Computed values

| compound | space group | system | method | remark | electron affinity [eV] |
|---|---|---|---|---|---|
| ordered Ga$_{0.5}$Al$_{0.5}$As | Cm, No. 8 | (0 1 0) surface plane, 4.0 Å film | GGA-PBEsol | - | 3.78 |
| ordered PbSe$_{0.5}$Te$_{0.5}$ | R$\bar{3}$m, No. 166 | (11$\bar{2}$0) surface plane, 8.9 Å film | GGA-PBE | - | 3.75 |
| GaAlAsSb | P3m1, No. 156 | (11$\bar{2}$0) surface plane, 8.3 Å film | GGA-PBEsol | - | 4.06 |
| Sn$_{3}$S$_{2}$Se$_{4}$ | Cm, No. 8 | 2D sheet, 1 layer | PBEsol+D3 | doubtful | 5.20 |
| CaGa$_{2}$P$_{2}$ | P6$_{3}$/mmc, No. 194 | (11$\bar{2}$0) surface plane, 7.7 Å film | HSEsol | - | 3.41 |
| InAlS3 | Cm | sheet, 1 layer | PBE+D3(BJ) | doubtful | 5.13 |
| Mg2SSe | R3m | (11-20) surface, 4.1 Å film | PBEsol+D3(BJ) | - | 3.10 |
| HfSiO4 | I41/amd | (110) surface, 4.7 Å film | PBE0@PBE | - | 3.05 |
| ordered InAs$_{0.5}$Sb$_{0.5}$ | P3m1, No. 156 | (11$\bar{2}$0) surface plane, 4.4 Å film | HSE06 | - | 3.35 |
| ordered Mg$_{0.5}$Zn$_{0.5}$Br$_{2}$ | C2/m, No. 12 | 2D sheet, 2 layers | LDA | - | 3.99 |
| 4H-germanium | P6$_{3}$/mmc, No. 194 | (0001) surface plane, 19.7 Å film, hydrogen-capped | GGA-PBE | - | 3.95 |
| Cd2SeTe | R3m | (11-20) surface, 11.1 Å film | GGA-PBEsol | - | 4.25 |
| P-aurous bromide | - | 2D sheet, 5 layers | rSCAN | - | 3.77 |
| scheelite-type lead molybdenum oxide | - | (0 0 1) surface plane, 9.0 Å film | GGA-PBE | - | 4.17 |
| InSbSe3 | R3m | sheet, 2 layers | rVV10 | doubtful | 5.52 |
| Pb3HgSeTe3 | Amm2 | (010) surface, 18.2 Å film | GGA-PBE | - | 3.89 |